Computed values

monoclinic hafnia, Sn on the Hf site paired with Sn on the Hf site (Sn_Hf–Sn_Hf), charge -1, spin 1/2, about C1 symmetry, nucleus: O with 3 Hf at 2.12 to 2.20 Å and 1 Sn at 2.36 Å, 2.36 Å from the atom with the most spin | DFT-HSE06 (remark: this charge is never the stable one) | ¹⁷O A_iso: -57.0 MHz | anisotropic ¹⁷O hyperfine coupling constant b (A∥ = a + 2b): -8.80 MHz | Voronoi atomic spin population ρ: 0.070 electrons | s-projected spin magnetization within the atom's PAW sphere: 0.006 electrons | site-projected net spin of p character (PAW sphere): 0.042 electrons
tungsten carbide [P-6m2], Sb on the W site (Sb_W) | RPBE on r²SCAN geometries (remark: not checked against measurements) | defect formation energy of dissolved Sb, chemical potentials fixed by bulk Sb and bulk W: 6.18 eV
hydroxylated anatase TiO2(001), with 4.7 terminal OH per nm², O atom (in C6H18N3O3Ti; bonded to H and O; donating an H bond to O) of the adsorbed product of the step O-Ti(NMe2)3* + O3 → O-Ti(NMe2)2(NMeCH2-OOOH)* (earlier: Ti(NMe2)4 binds at O-H and loses NMe2 as HNMe2), coverage 0.78 per nm² | r²SCAN+rVV10 (remark: the real surface's full reconstruction is left out; the product may have lower forms) | bonded O–H distance: 0.98 Å | internuclear distance of the oxygen-oxygen bond: 1.41 Å | hydrogen-bond distance from the donated H to the O acceptor: 2.05 Å | height along the surface normal, measured from the adsorbate-free slab's topmost heavy atom: 1.3 Å
the reaction Rh(CH2CHCCH2)(Cp)* → Rh(Cp)* + CH2CHCCH2* on Rh(211) | harmonic transition-state theory on r²SCAN+rVV10//rev-vdW-DF2 (remark: the same calculation in rev-vdW-DF2 missed its lab check on barriers; an adsorbate's ring lies on the surface, and has nearly left its metal; the slab's lower magnetic state isn't used) | log10 of the site-normalized backward rate constant in s⁻¹ at unit coverages, 300 °C: 10.5
Ru(10-10) bearing 1.1 terrace Cl per nm², etch step *RuCl2 + *Cl → RuCl3(g) (the Ru is an adatom, and takes Cl from the terrace), surface unit cell of 0.92 nm² | transition-state theory on r²SCAN+rVV10 (remark: not checked against measurements; its electronic state is in doubt; r2SCAN+rVV10's magnetism here may be an artefact; the products lie above the transition state) | log10 of the rate coefficient for barrier crossing in s⁻¹ at 25 °C: 4.9 | log10 of the rate coefficient for barrier crossing in s⁻¹ at 250 °C: 8.2 | log10 of the rate coefficient for barrier crossing in s⁻¹ at 600 °C: 10.0
ceria (CeO2) [Fm-3m], Sc on Ce's site next to a vacancy of O, charge +1, atom: O with 1 Sc at 2.25 Å and 3 Ce at 2.26 to 2.50 Å, 2.3 Å from the defect | PBEsol ΔSCF on r²SCAN geometries (remark: such values missed their lab check) | O 1s BE shift vs. pristine crystal: -0.08 eV
cyclo[CCCH2CH2CCCH2CH2]* + * → cyclo[CCCH2CH2CCCH2CH]* + H* over Ir(100) | harmonic transition-state theory on r²SCAN+rVV10//rev-vdW-DF2 (remark: the same calculation in rev-vdW-DF2 missed its lab check on barriers) | log10 k_f(200 °C) in s⁻¹: 7.8 | log10 k_f(300 °C) in s⁻¹: 8.8 | log10 k_f(400 °C) in s⁻¹: 9.4 | log10 of the site-normalized backward rate constant in s⁻¹ at unit coverages, 300 °C: 5.0
bare alpha-Al2O3 (0001), N atom (bonded to 2 C and Ta, and to Al of the surface; one of 2 alike) of intact adsorbed Ta(NtBu)(NEt2)3, surface coverage 0.73 nm⁻² | r²SCAN ΔSCF on r²SCAN+rVV10 geometries (remark: its lab check passed, but had no case like this; partly dissociated, with a bond stretched by over 18%) | E_B(N 1s) (adsorbate-free surface E_vac = 0, calibrated to one experimental line): 403.08 eV
amorphous In-Ga-Zn oxide (In:Ga:Zn = 1:3:2), In atom (bonded to 6 O; to 5 O without the defect; 2.49 Å from the defect) at interstitial H (charge +1; as a hydroxyl; nearest metals Ga at 2.4 Å, In at 2.5 Å, In at 2.5 Å, Zn at 2.7 Å and Ga at 2.9 Å) | DFT-r2SCAN (remark: such values missed their lab check, which had only other elements; a learned potential made the glass) | ¹¹⁵In quadrupolar coupling constant C_Q: -193 MHz | EFG asymmetry parameter η: 0.70
zinc blende AlN with Li on 16.7% of the cation sites and P on 16.7% of the cation sites, stress-free, one quasi-random Al32Li8P8N48 cell | HSE06 on r²SCAN+rVV10 geometries (remark: this method missed its lab check) | calculated electronic band gap (counting any defect levels): 2.64 eV
hydrogen interstitial (H_i) in amorphous In-Ti oxide with In:Ti = 5:1, q = -1, hydroxyl with O–Ti = 1.93 Å and O–In = 2.17 Å, next O at 1.53 Å from H | DFT-r2SCAN (remark: a learned potential made the glass; this method's wavenumbers just missed their lab check) | harmonic O–H stretch wavenumber: 2691 cm^-1 | d(O–H): 1.015 Å | Bader charge of the hydrogen atom: 0.64 e
carbon [Fd-3m], substitutional W (W_C), charge -1, spin 1/2, about D2d symmetry, nucleus: W with 12 C at 1.86 to 2.60 Å, part of the defect and with the most spin | PBEsol on HSE06 geometries | Voronoi atomic spin population ρ: 0.606 electrons
4H-silicon carbide [P63mc], Sc on the Si site paired with Be on the Si site (Sc_Si–Be_Si), most stable geometry for each charge state | DD-r²SCAN (remark: not checked against measurements) | lowest eigenvalue of the elastic dipole tensor in charge state -1, with the Fermi level at the VBM (positive for lattice expansion): -13.5 eV | elastic dipole P_mid (intermediate eigenvalue, positive for outward expansion of the crystal), charge -1, E_F = VBM: 11.7 eV | largest principal value of the elastic dipole tensor in charge state -1 with the Fermi level at the VBM (positive for lattice expansion): 19.9 eV
adsorbate-free NiO(100), reaction Ni* + ZrCl4(g) → [1 Zr in Ni's place, with 2 Cl adsorbed]* + NiCl2(g) at a top Ni atom (originally bonded to 5 O), surface unit cell of 1.38 nm² | ωB97M-V//r²SCAN+rVV10 (remark: not checked against measurements) | reaction energy of the conversion: -1.69 eV
the reaction HCl* → Cl* + H* on Al-terminated Ni2Al3(10-11) | RPBE//rev-vdW-DF2 | activation energy (E_a) relative to the adsorbed reactant state: 0.05 eV | TS energy vs. gas-phase reactant: 0.04 eV
single WSe2 sheet, one impact of a neutral 5 eV H atom, normal incidence, impact line 0.51 Å from a top Se atom and 1.48 Å from a W atom 1.7 Å below the top, slab at 0 K | r²SCAN molecular dynamics (remark: one trajectory, not a mean) | max. H depth relative to the highest host atom (positive below, negative above): -0.86 Å | smallest projectile–Se internuclear distance during the collision: 1.08 Å | smallest projectile–W internuclear distance during the collision: 2.84 Å | max. recoil KE of any Se slab atom: 0.13 eV | max. recoil KE of any W slab atom: 0.02 eV
Cl-covered Ge(111), reaction P(SiH3)3(g) + Cl* → P(SiH3)2* + SiH3Cl(g) (exchange with a surface group; the two bonds swap partners) at a surface Ge atom, 1.25 nm² cell | HSE06-D3(BJ)//r²SCAN+rVV10 (remark: not checked against measurements) | precursor-state adsorption energy before reaction (negative = bound): -0.43 eV | energy of the separated products relative to the separated reactants: -0.14 eV | reaction energy to the adsorbed product state, referenced to the separated reactants, before desorption: -0.43 eV | energy of desorption of the gaseous product: 0.29 eV
beta-Ga2O3 [C2/m], Fe on Ga's site next to Ge on Ga's site, charge +1, spin 5/2, on the Ga site with 4 O at a mean 1.84 Å and the Ga site with 6 O at a mean 2.00 Å, about C1 symmetry, nucleus: Ge with 4 O at 1.75 to 1.77 Å, part of the defect, 3.51 Å from the atom with the most spin | DFT-HSE06 (remark: the isotropic part lacks core polarization) | smallest-magnitude principal value of the ⁷³Ge hyperfine tensor: -0.23 MHz | principal HFCC A(⁷³Ge), intermediate in magnitude: -0.33 MHz | largest-magnitude principal value of the ⁷³Ge hyperfine tensor: -0.46 MHz
antipolar Pbca phase of ZrO2 with Ge and Ti substituted on 6.25% and 6.25% of the cation sites, respectively, no applied stress, one SQS realization with cell contents Zr28Ge2Ti2O64 | DFT (LDA) (remark: not checked against measurements) | shortest axis of the pseudocubic unit cell: 4.948 Å | intermediate pseudocubic lattice parameter: 5.003 Å | largest pseudocubic lattice parameter: 5.170 Å
β-phase Si3N4 (0001) surface functionalized with fluorine at 6.0 atoms/nm² and NH at 6.0 groups/nm², etch step (*N)2SiF2 + CF4(g) → (*N)SiF3 + *N(CF3) (CF4 breaking the Si-N back bond; once the site has reacted with 1 HF; the site also has a dative bond to *NH2), 1.50 nm² supercell | r²SCAN+rVV10 | bond length d_Si–F in the product for the bond formed in the reaction: 1.64 Å | bond length d_N–C in the product for the bond formed in the reaction: 1.42 Å
bare bixbyite In2O3(111), etch step *OH + *OH → *O + H2O(g) (H2O forming from OH and a neighbouring OH; once the site has reacted with 2 HF), 1.78 nm² cell | rev-vdW-DF2//r²SCAN+rVV10 (remark: not checked against measurements; the initial surface may have a lower form) | energy change on reaction to the separated products: 2.49 eV
single Pb adatom on suspended single-layer 1H-MoS2 in which one vertical S pair is replaced by O, at its final position after adsorption | r²SCAN+rVV10 | Q_B(Pb): 0.56 e | Hirshfeld magnetic moment of Pb: 1.10 Bohr magnetons | net spin magnetization: 2 Bohr magnetons | shortest Pb-O distance: 2.31 Å
amorphous InGaZnO4 of low density (4.75 g/cm³), In atom (neighbours O at 2.07, 2.14 and 2.14 Å; nearest metal In at 3.11 Å; 2.99 Å from the defect) with the most spin in its sphere at an O vacancy holding one H (charge 0; as H on metal; the missing O was bonded to 2 In and 1 Ga; nearest metals Ga at 1.8 Å, In at 2.3 Å, Zn at 2.9 Å, In at 3.0 Å and Ga at 3.1 Å) | LAK on r²SCAN geometries (remark: a learned potential made the glass; this form is never the stable one in HSE06) | s-projected atomic spin population (PAW sphere): 0.234 electrons | spin-up minus spin-down p occupancy of the atom's PAW sphere: 0.085 electrons | net spin of d character in the atom's projector augmented-wave sphere: -0.004 electrons
rock salt AlN with B on 8.33% of the cation sites and Y on 8.33% of the cation sites, stress-free, one quasi-random Al40B4Y4N48 cell | r²SCAN+rVV10 | effective coordination of N atoms: 4.2 | mean interatomic distance from N to its bonded neighbors: 1.897 Å